Simulation summary

At the r2SCAN level, a self-trapped hole in Ca3SrO4 [Pm-3m] shows a trapping energy E_trap of 0.41 eV. According to r2SCAN, a self-trapped hole in hafnium tungstate [P213] has a trapping energy E_trap of 1.05 eV, a height of the level above the top of the valence band of 2.71 eV and an energy cost of the lattice distortion of 1.66 eV. At the r2SCAN level, a self-trapped electron in yttrium orthovanadate [I41/amd] shows a trapping energy E_trap of 0.39 eV, an Ec − Et of 1.28 eV, an energy cost of the lattice distortion of 0.89 eV and a hopping barrier of 0.25 eV. According to r2SCAN, a self-trapped electron in Sr2Zn2O2SeS [P3m1] (remark: no self-trapped carrier was found) has a trapping energy E_trap of 0.00 eV. At the r2SCAN level, a self-trapped hole in CuDy3GeSe7 [P63] (remark: no self-trapped carrier was found) shows a trapping energy E_trap of 0.00 eV. According to r²SCAN+rVV10, a self-trapped electron in ScTbRb2Te4 [P2/m] (remark: no self-trapped carrier was found) has a trapping energy E_trap of 0.00 eV. At the r2SCAN level, a self-trapped hole in CaC2 [I4/mmm] shows a trapping energy E_trap of 0.01 eV, a height of the level above the top of the valence band of 1.00 eV and an energy cost of the lattice distortion of 0.99 eV. According to r2SCAN, a self-trapped electron in YCuSe2 [C2/m] (remark: no self-trapped carrier was found) has a trapping energy E_trap of 0.00 eV. According to r2SCAN, a self-trapped hole in bodieite (Bi2SO10Te2) has a trapping energy E_trap of 0.50 eV, a height of the level above the top of the valence band of 1.32 eV and an energy cost of the lattice distortion of 0.82 eV. At the r2SCAN level, a self-trapped hole in Y3ScO6 [Ia-3] shows a trapping energy E_trap of 0.50 eV, a height of the level above the top of the valence band of 1.46 eV and an energy cost of the lattice distortion of 0.96 eV. According to r2SCAN, a self-trapped electron in barium tetragermanate [P321] has a trapping energy E_trap of 0.08 eV, an Ec − Et of 2.33 eV and an energy cost of the lattice distortion of 2.25 eV. According to r2SCAN, a self-trapped electron in BeZn3O4 [Pmn21] (remark: no self-trapped carrier was found) has a trapping energy E_trap of 0.00 eV. According to r2SCAN, a self-trapped electron in Al3YN4 [Cm] (remark: no self-trapped carrier was found) has a trapping energy E_trap of 0.00 eV. At the r2SCAN level, a self-trapped hole in Bi2Ba5O10 [Cc] shows a trapping energy E_trap of 0.76 eV, a height of the level above the top of the valence band of 1.49 eV and an energy cost of the lattice distortion of 0.73 eV. According to r²SCAN+rVV10, a self-trapped electron in spinel MgEr2Se4 (remark: no self-trapped carrier was found) has a trapping energy E_trap of 0.00 eV. According to r2SCAN, a self-trapped hole in Ag3P11 [Cm] (remark: no self-trapped carrier was found) has a trapping energy E_trap of 0.00 eV.